Simulation summary

* rhombohedral CeTh<sub>7</sub>O<sub>16</sub> (R-3m): r2SCAN density 9.64 g/cm³, energy above competing phases 3 meV/atom, cohesive energy 7.92 eV/atom